DFT results

- cubic In2NY6 (Fm-3m, cubic), (3 1 1)-oriented surface: r2SCAN surface energy 1.16 J/m2
- tetragonal Ga2O6Sr3 (I4/mmm, tetragonal): Meep, on r2SCAN with the gap of HSE06 wire-grid extinction ratio at 193 nm 8.1 dB, wire-grid transmittance at 193 nm 61 %